First-principles data

Q: What does r2SCAN with spin-orbit coupling give for BaMgSi in Pnma?
A: The signed inversion gap at the r2SCAN level (positive if normal, negative if inverted) is 0.71 eV.